Calculated properties

According to DFT (PBEsol), Ga4S3Se [Pm] has a frequency of the lowest Γ-point optical mode (negative values denote imaginary frequencies) of 61.27 cm^-1, a one-third of the trace of the high-frequency dielectric tensor of 7.714 and a long-wavelength index of refraction (isotropic average) of 2.777. According to DFT (r2SCAN), Ge3Si2Sn [Imm2] (+0.5% uniaxial strain along [001]) has a frequency of the lowest Γ-point optical mode (negative values denote imaginary frequencies) of 73.56 cm^-1.